First-principles data

PBEsol predicts that trigonal HgMg3S2Te2 in P3m1 has a calculated E_g^dir of 0.513 eV. SCAN+rVV10 predicts that trigonal PtHgS2 in P3m1 has a volume per atom of 23.0 Å³/atom.